DFT results

Compound & Symmetry & System & Theory & Remark & Result \\
\hline
trigonal SrLaPd2P2 & P-3m1 & - & r2SCAN & - & DOS at the Fermi level 0.23 per eV per atom \\
orthorhombic NaCa2VF8 & Cmmm & - & HSE06 & - & size of the largest magnetic moment inside any vanadium atomic sphere 1.54 μ_B \\
rhombohedral IrSi64 & R-3m & iridium-193 Mössbauer spectra & r2SCAN & - & iridium isomer shift referenced to metallic iridium 0.01 mm/s \\
orthorhombic ZnInSnS4 & Imma & - & r2SCAN & - & incompressibility 72 GPa \\
hexagonal LaRh3In2 & P6/mmm & - & r2SCAN & - & ε1 at 633 nm 0.09; imaginary part of the dielectric constant at a wavelength of 633 nm 13 \\
tetragonal FeNi9Pt2 & P4/mmm & - & r2SCAN & - & magnetization M 0.89 μB/atom \\
triclinic Cu3OF5 & P-1 & - & r2SCAN & - & effective electron mass in the a direction 2.6 m0; conduction-band effective mass at 12° from the normal to the (001) plane 21 m0; effective mass of electrons (4° from the normal to the a–c plane) 47 m0 \\
ScCo4Al3 & P4/mmm & - & r2SCAN & metallic, and in good metals electrons carry most of the heat & B/G ratio 1.25; speed of longitudinal sound waves 6.97 km/s; sound velocity vT (shear mode) 4.34 km/s; average sound speed v_avg 4.78 km/s; Debye characteristic temperature 616 K; minimum lattice thermal conductivity κ_min 1.6 W/(m K) \\
CrRh4 & I4/m & - & r2SCAN & - & Vzz at the Cr nucleus 0.10 ×10²¹ V/m²; (Vxx − Vyy)/Vzz at the Cr site 0.00; abs(CQ) for Cr 0.368 MHz; highest ν_NQR(Cr) 0.184 MHz; Vzz at the Rh nucleus 0.93 ×10²¹ V/m²; (Vxx − Vyy)/Vzz at the Rh site 0.97 \\
tetragonal MgCo2NiC & P4/mmm & - & r2SCAN & - & average QTAIM atomic volume of Mg 5.2 Å^3; average QTAIM atomic volume of Co 13.5 Å^3; average QTAIM atomic volume of Ni 13.6 Å^3; average QTAIM atomic volume of C 8.6 Å^3 \\
monoclinic Sc6GeAs2S3 & C2/m & - & r2SCAN & - & shear modulus μ 64.3 GPa; modulus of elasticity 157 GPa; lateral contraction ratio ν 0.22; mass per unit volume 4.23 g/cc; bulk modulus 93.2 GPa; universal anisotropy 0.32 \\
Ti5In2C3 & R-3m & - & r2SCAN & - & mean Bader effective charge QB of Ti 1.55 e; mean Bader effective charge QB of In -0.82 e; mean Bader effective charge QB of C -2.04 e \\
rhombohedral Yb3Ag2Al7 & R-3m & - & r2SCAN & - & volume 19.4 Å³/atom \\
monoclinic Mn3Bi2Se2 & C2/m & - & r2SCAN & - & magnetization M 1.58 μB/atom \\
ZnV2Se4 & I41/amd & - & r2SCAN & - & magnetic moment on the vanadium atom 1.92 μ_B; magnetic moment on the selenium atom -0.09 μ_B \\
U2Ta3Ge4 & Pnma & - & r2SCAN & - & shortest Ta–Ge bond length 2.63 Å; minimum Ge–Ge interatomic distance 2.66 Å; shortest U–Ge bond length 2.87 Å \\
monoclinic FeMoO4 & P2/c & - & r²SCAN+U & - & average QTAIM atomic volume of Fe 9.3 Å^3; average QTAIM atomic volume of Mo 8.7 Å^3; average QTAIM atomic volume of O 12.2 Å^3 \\
orthorhombic BaPt5Si2 & Immm & - & r2SCAN & - & heat of formation -0.82 eV atom⁻¹ \\
β-AgCuPO4 & - & - & HSE06 & - & calculated minimum direct band gap 3.18 eV \\
monoclinic Mg3FeO4 & P21/m & - & r²SCAN+U & - & electron DOS effective mass 12 m0; effective density of states at the conduction band edge at room temperature 1e+21 cm^-3; spacing of the two lowest conduction bands in the spin channel of the CBM 0.01 eV; effective mass of holes 5.0 m0; hole density-of-states effective mass 12 m0; effective density of states at the valence band edge at room temperature 1.1e+21 cm^-3 \\
Mg2RuSi & P63/mmc & - & r2SCAN & - & unscreened Drude plasma frequency ħω_p 5.32 eV; minimum unscreened plasma energy over polarizations 3.07 eV; lowest plasmon frequency 3.64 eV; width of the transparent region above the plasmon frequency 0.00 eV; localised surface plasmon Q factor (−ε1/ε2) for 633 nm light 0.39; solar absorptance of an opaque sample 46 % \\
monoclinic Ga2Te2IBr & Cm & - & r²SCAN+rVV10 & - & electron DOS effective mass 1.0 m0; effective density of states at the conduction band edge at room temperature 2.5e+19 cm^-3; gap to the next-higher conduction band 1.86 eV; effective mass of holes 1.0 m0; hole density-of-states effective mass 1.4 m0; effective density of states at the valence band edge at room temperature 4.1e+19 cm^-3 \\
rhombohedral BiIn4SnS8 & R3m & - & r²SCAN+rVV10 & - & shortest In–S bond length 2.55 Å; shortest Sn–S bond length 2.63 Å; shortest Bi–S bond length 2.84 Å \\
monoclinic BaAu11Al & C2/m & - & r2SCAN & - & heat of formation -0.30 eV atom⁻¹ \\